Simulation summary

crystal & method & remark & binding energy of the free neutral atom to the sheet (positive if bound) [eV] \\
\hline
F_ad on free-standing ML 2H-WS$_{2}$ at 4% tensile biaxial strain & HSE06 hybrid DFT & not checked against measurements & 1.01 \\